Calculated properties

Crystal & Symmetry & Case & Method & Remark & Result \\
\hline
the reaction H2O* + O* → 2 OH* on Ru(10-15) & - & - & rev-vdW-DF2 & the barrier may be too low, as DFT didn't follow the whole path & O-H bond length in the transition state (breaking bond) 1.22 Å; TS H···O distance (bond formation) 1.23 Å; absolute value of the transition-state imaginary frequency, frozen slab 942 cm^-1; net charge on the adsorbate at the saddle point (Bader partitioning) -0.94 e; ΔZPE‡ (forward) -0.10 eV \\
diamond-cubic germanium & Fd-3m, #227 & substitutional La dopant & r2SCAN & - & no. of unpaired e⁻ (charge +1) 0.0; no. of unpaired e⁻ (charge 0) 1; no. of unpaired e⁻ (charge -1) 0.0; m_loc(La), q = 0, PAW-sphere projection 0.06 Bohr magnetons \\
zinc-blende SiGe & F-43m, #216 & pair made of a P atom occupying a Ge lattice site and a Si vacancy, an ordered alloy, charge -2, spin 1/2, about Cs symmetry, nucleus: Si with 4 Ge at 2.41 to 2.47 Å, 2.47 Å from the atom with the most spin, mean of 2 alike & PBEsol on HSE06 geometries & - & Voronoi spin population of the atom 0.059 electrons \\
B4C & Cm & S on C's site, on the 2a site with 6 B neighbours at a mean 1.74 Å & HSE06 & - & nearest-neighbour S–B distance, charge state -2 1.78 Å; sulfur displacement from the lattice site in the -2 charge state 0.86 Å \\
tetragonal Cs5Hg19 & I4/m, #87 & r2SCAN structure & PBEsol & - & resistivity–mean free path product for transport along a, constant-λ approximation 37.5 ×10⁻¹⁶ Ω m²; resistivity–mean free path product for transport along c, constant-λ approximation 72.1 ×10⁻¹⁶ Ω m²; resistivity × mean free path (constant MFP, based on direction-averaged conductivity) 44.6 ×10⁻¹⁶ Ω m² \\
polar orthorhombic HfO2 (space group 29) with cation-site Al at 6.25% and compensating O vacancies on 1.56% of the O sublattice & - & (001) film at -2% biaxial strain, one quasi-random Hf30Al2O63 cell, uniform polarization reversal through the tetragonal structure & HSE06 on r²SCAN+rVV10 geometries & - & computed band gap Eg (at the transition state) 5.57 eV \\
orthorhombic BaPb & Cmcm, #63 & r2SCAN structure, axes c < a < b & r2SCAN & - & ballistic conductance per unit area across the (111) plane 0.147 ×10¹⁵ S/m² \\
5-atom Cu cluster on α-cristobalite SiO2(101) at 4.9 Cl nm⁻² & - & lowest heaped or upright form & r²SCAN+rVV10 & - & d_min(Cu-Cu) in the cluster 2.28 Å; distance to the nearest surface Cl atom 2.26 Å; Q_Bader of the cluster 0.02 e; cluster net spin magnetic moment from Hirshfeld analysis 0.8 Bohr magnetons; metal–support adhesion energy of the whole cluster, with the free cluster held in its adsorbed shape (positive if bound) 1.54 eV \\